## clean TiN(100) surface, reaction RuCpEt(CO)2 → Ru(C5H5)Et(CO)* + CO* (RuCpEt(CO)2 = dicarbonyl(cyclopentadienyl)(ethyl)ruthenium) at a full inhibitor layer of acetylacetone (enol) (bound by Hacac → C5H7O2* + ½ H2; 3.4 per nm²), less one molecule per cell,, 1.78 nm² supercell
optB88-vdW//r2SCAN+rVV10 results
remark: not checked against measurements; an unconfirmed saddle
energy of the transition state with respect to the separated reactants: 1.40 eV
transition-state energy difference between the inhibited and uninhibited surfaces (inhibited − uninhibited, each at its best site): 1.90 eV

## amorphous HfO2 with 6.7 OH per nm², reaction O-H* + GaCl3 → O-GaCl2* + HCl at a full inhibitor layer of (dimethylamino)trimethylsilane (bound by SiMe3(NMe2) + H* → SiC3H9* + C2H7N; 2.5 per nm²), less one molecule per cell,, 1.19 nm² cell
optB88-vdW//r2SCAN+rVV10 results
remark: not checked against measurements; from a constrained structure, not a true saddle; one patch of a glass that a learned potential made; the true top may be higher
energy of the transition state with respect to the separated reactants: -1.21 eV
transition-state energy difference between the inhibited and uninhibited surfaces (inhibited − uninhibited, each at its best site): -0.13 eV

## amorphous Al2O3 film surface with an areal OH density of 7.2/nm², reaction O-H* + MoCl5 → O-MoCl4* + HCl at a full inhibitor layer of phenylphosphonic acid (bound by PhPO3H2 + OH* → PC6H6O3* + H2O; 3.6 per nm²), less one molecule per cell,, 1.11 nm² supercell
rev-vdW-DF2//r2SCAN+rVV10 results
remark: not checked against measurements; one patch of a glass that a learned potential made; the slab has a lower form
energy of the transition state with respect to the separated reactants: 0.36 eV
Ea from the adsorbed state: 1.22 eV
transition-state energy difference between the inhibited and uninhibited surfaces (inhibited − uninhibited, each at its best site): 1.37 eV
reaction energy from the separated reactants to the adsorbed products: 0.23 eV
reaction energy between isolated reactants and isolated products: -0.35 eV

## clean (110) facet of W, reaction Mo(NtBu)2(NMe2)2 → Mo(NtBu)2(NMe2)* + NMe2* (Mo(NtBu)2(NMe2)2 = bis(tert-butylimido)bis(dimethylamido)molybdenum) at a full inhibitor layer of aniline (bound by aniline → C6H6N* + ½ H2; 2.7 per nm²), 1.48 nm² supercell
rev-vdW-DF2//r2SCAN+rVV10 results
remark: not checked against measurements
energy of the transition state with respect to the separated reactants: 1.66 eV
Ea from the adsorbed state: 2.57 eV
transition-state energy difference between the inhibited and uninhibited surfaces (inhibited − uninhibited, each at its best site): 6.41 eV
reaction energy from the separated reactants to the adsorbed products: -0.04 eV

## clean (0001) facet of Ru, reaction Ru(EtCp)2 → C14H17Ru* + H* (by C-H scission; Ru(EtCp)2 = bis(ethylcyclopentadienyl)ruthenium) at a full inhibitor layer of phenol (bound by phenol → C6H5O* + ½ H2; 2.5 per nm²), less one molecule per cell,, 1.57 nm² supercell
r2SCAN+rVV10 results
remark: not checked against measurements; an unconfirmed saddle
energy of the transition state with respect to the separated reactants: -0.22 eV
Ea from the adsorbed state: 0.89 eV
transition-state energy difference between the inhibited and uninhibited surfaces (inhibited − uninhibited, each at its best site): 2.07 eV

## Si(100)-(2×1), with one H on each dimer atom, carrying the product of Si-H* + MoO2Cl2 → Si-MoO2Cl* + HCl (with one of its O inserted into a bond of the surface), reaction MoOCl(μ-O)* + H2 → MoHO(μ-O)* + HCl, 1.18 nm² supercell
r2SCAN+rVV10 results
remark: not checked against measurements; a barrierless path may exist; a lower path may exist; a spin crossing wasn't calculated; a structure isn't fully relaxed; the precursor's own reaction is doubtful
energy of the transition state with respect to the separated reactants: 1.17 eV

## clean (111) facet of Cu, reaction Ru(tmm)(CO)3 → Ru(CO)3* + tmm* (Ru(tmm)(CO)3 = tricarbonyl(trimethylenemethane)ruthenium) at a full inhibitor layer of 2,2,6,6-tetramethyl-3,5-heptanedione (enol) (bound by Hthd → C11H19O2* + ½ H2; 1.3 per nm²), 1.48 nm² supercell
rev-vdW-DF2//r2SCAN+rVV10 results
remark: not checked against measurements; a higher saddle may lie on the way; from a constrained structure, not a true saddle; the inhibitors move aside, over an unknown barrier; the top may be a constrained point on the way into the layer
energy of the transition state with respect to the separated reactants: 0.39 eV
transition-state energy difference between the inhibited and uninhibited surfaces (inhibited − uninhibited, each at its best site): 0.39 eV

## GaN(0001) with three OH and one H2O per four surface Ga atoms, reaction O-H* + MoO2Cl2 → O-MoOCl2(OH)*, 1.05 nm² supercell
r2SCAN+rVV10 results
remark: this method missed its lab check on barriers; other bonds change too; the polar slab has an unscreened field; the slab has a lower form
energy of the transition state with respect to the separated reactants: -0.74 eV